crystal; space group; system; measured; functional; remark; result
Y₄RhNi; C2/c, monoclinic; (0 0 1) surface, d_slab = 7.6 Å; -; r2SCAN+rVV10; -; theoretical bandgap energy 0.00 eV
Pt₅NiGeSi₂; Amm2, orthorhombic; -; -; PBEsol; -; θ_D from elastic constants 213.1 K
CaF2; Fm-3m; (311) surface, 8.2 Å film; CaF2 (Fm-3m): ionisation energy = 11.96 eV (printed as work function, Fermi energy plus half the gap); HSE06; -; IP 8.47 eV
trigonal Na₃InCl₆; -; (0001) surface, d_slab = 12.4 Å; -; GW (G₀W₀@PBE); -; theoretical direct band gap 7.187 eV
Nb₄Ru₅Ir; P-1, triclinic; (1 0 0) surface, d_slab = 8.9 Å; -; optB86b-vdW; -; E_vac − E_F 4.39 eV
HgTeCl; P-1; sheet, 2 layers; -; LDA; -; IP 5.60 eV
ScAu; Pm-3m; (110) surface, 9.5 Å film; -; r²SCAN; -; electronic DOS in a window of about ±0.2 eV centered on the Fermi energy 0.846 states/eV per atom
LiCu2Si; Fm-3m; (110) surface, 6.0 Å film; -; HSE12s; -; E_vac − E_F 4.20 eV
BaSr₂Cu; R3m, rhombohedral; neutral strontium on the barium site (Sr_{Ba}), 28-atom simulation cell, with respect to the elemental phases; -; SOGGA11; doubtful: it includes the strain energy of another functional's geometry; E_f -0.10 eV
Fr₂CoF₆; Fm-3m, cubic; -; -; r²SCAN; -; maximum site-projected spin moment 3.447 Bohr magnetons
Cu₂CrSe₄; P-42m, tetragonal; two-dimensional structure, 2L; -; vdW-DF-cx; doubtful: the gap is so narrow that the bands may be crossed or inverted; theoretical bandgap energy 0.10 eV
RuZn₂Si; P6₃/mmc, hexagonal; (10-10) surface, d_slab = 6.9 Å; -; r2SCAN+SOC; -; theoretical bandgap energy 0.00 eV
ScNi2Au; P4/mmm; neutral Au-on-Sc antisite, 32-atom cell; -; r2SCAN+rVV10; -; electronic DOS in a window of about ±0.4 eV centered on the Fermi energy 0.318 states/eV per atom
LaIn₂BiTe₄; P2/m, monoclinic; -; -; r²SCAN; -; theoretical HOMO-LUMO gap 0.000 eV
ZnSiO3; Ibam; Ga substituting for Si, 1 in 12; -; v2-sregTM; -; "theoretical widest DOS gap near the Fermi level E_F 3.350 eV; theoretical HOMO-LUMO gap 0.000 eV"
PtNiSb₄; P2/m, monoclinic; -; -; MACE-MPA-0 (machine-learned potential); -; B_0 95 GPa